Computed values

LuYAl2O6 (Pmn21) was studied in r²SCAN, where its hole self-trapping energy equals 0.52 eV and its depth of the self-trapped hole's level equals 1.58 eV.
Mg3Zn16AlO(OH)20F19 (P1) was studied in r²SCAN, where its hole self-trapping energy equals 1.45 eV and its depth of the self-trapped hole's level equals 3.00 eV.
Rb9Mg3H14F (I4/mcm) was studied in r²SCAN, where its hole self-trapping energy equals 0.66 eV and its depth of the self-trapped hole's level equals 3.25 eV.
Within r²SCAN, Ge3SiO8 (Cmmm) is found to have a hole self-trapping energy of 0.11 eV and a depth of the self-trapped hole's level of 0.74 eV.